Task: estimate the r²SCAN result for Ta4OsFe3 [P4/mmm].
Answer: density of states N(E) averaged over approximately E_F ± 0.2 eV 0.559 states/eV per atom, electron spin polarization in an energy window around E_F 54.17 %, modulus of rigidity (Hill average) 89.02 GPa, Hill-averaged Young's modulus 236.9 GPa, c11 352.5 GPa and c12 169.4 GPa

Task: estimate the PET-OMat-S+D3(BJ) (machine-learned potential) result for C10H12N2 [Cc] (at 1 GPa) (remark: doubtful: it relaxed to a cell whose proportions differ from the given one's by over 8%; without LO-TO splitting).
Answer: highest optical phonon frequency at Γ 3123 cm^-1

Q: What does TM give for Al3Co2 [I4/mmm]?
A: The density of states N(E) averaged over approximately E_F ± 0.2 eV is 0.272 states/eV per atom, the electron spin polarization in an energy window around E_F is 63.10 % and the largest on-site spin moment is 0.632 μB.

Q: What does LDA give for Ba2Cu2STeF2 [P4mm]?
A: The calculated minimum vertical band gap is 1.424 eV.

Q: What does M06-SX give for ZnVPO6 [Cm]?
A: The calculated bandgap energy is 4.68 eV.

Q: What does HSE06 give for CsGeBiI6 [P-31c]?
A: The volume is 51.9 Å³/atom.

Q: What does r²SCAN give for SrBaGe2Se4 [P2/m] (on the lattice of BaSrSn2Se4)?
A: The θ_D from the mean sound velocity is 239.2 K.

Task: estimate the r²SCAN result for Ti7Te [Fm-3m].
Answer: volume 17.5 Å³/atom